DFT results

intermetallic Y2Pt3PdGa2 (P3m1) by HISS -> DOS near E_F (about ±0.4 eV) 0.418 states/eV per atom
ordered CuAlTe0.25Se0.75S (P1) by PET-MAD-S 1.6+D3(BJ) (machine-learned potential) -> polycrystalline transverse sound velocity 2.640 km s⁻¹, θ_D from the mean sound velocity 323.2 K
intermetallic Cu4Sn3Bi (Pmm2) by vdW-DF-cx -> DOS near E_F (about ±0.4 eV) 0.373 states/eV per atom
Ta4AlC3 MAX phase by optPBE-vdW -> DOS near E_F (about ±0.4 eV) 0.313 states/eV per atom
ScTiPd2 (P4/mmm), (110) surface, 4.5 Å film by HSE -> WF 3.65 eV
intermetallic CaZn (P6_3/mmc), lithium substitutional on zinc (site 2 of 2), 1 in 16 by r²SCAN -> energy of substitution 0.73 eV
lead hafnium ruthenium oxide Pb2HfRuO6 (I4/m) by MACE-MPA-0 (machine-learned potential) (remark: without LO-TO splitting) -> highest phonon wavenumber at q = 0 (without LO–TO splitting) 721 cm-1
LaY2Pd9 (P4/mmm) by r²SCAN+D3(BJ) -> DOS near E_F (about ±0.4 eV) 0.393 states/eV per atom
ordered Ru2ZnSn0.5Ge0.5 (P4/mmm), magnesium substitutional on tin, 1 in 4 by HSE -> DOS near E_F (about ±0.4 eV) 0.781 states/eV per atom
intermetallic IrIn2 (I4/mcm) by r²SCAN -> DOS near E_F (about ±0.4 eV) 0.488 states/eV per atom
radium cadmium phosphide RaCd2P2 (I4/mmm), neutral cadmium self-interstitial, 25-atom cell by HSE -> calculated widest band gap in the vicinity of the Fermi level 0.313 eV, calculated HOMO-LUMO energy gap ΔE_HL 0.112 eV
lanthanum cobalt boride LaCo4B (P6/mmm), yttrium substitutional on lanthanum (18-fold site), 1 in 6 by HSE (remark: doubtful: the cell isn't fully relaxed) -> energy of substitution -2.70 eV
rubidium lithium rhodium bromide Rb2LiRhBr6 (P-3m1), (10-10) surface plane, 6.3 Å film by GGA-PBEsol -> E_vac − E_CBM 3.66 eV
intermetallic Co5Pt2(100) surface (C2/m), 8.0 Å film by GGA-PBEsol (remark: doubtful) -> spin polarisation near the Fermi level -71.53 %
manganese germanide Mn3Ge (P6_3/mmc) by HSE -> DOS near E_F (about ±0.4 eV) 0.516 states/eV per atom, spin polarisation near the Fermi level -53.76 %, highest spin magnetic moment among all atomic sites 4.249 Bohr magnetons; vs measured: ordered moment 2.4 μB (D0_19, for Mn, 77 K, composition Mn3.4Ge)
barium bismuth oxide Ba5Bi2O2 (C2/m), (010) surface plane, 11.1 Å film by HISS -> E_vac − E_CBM 2.02 eV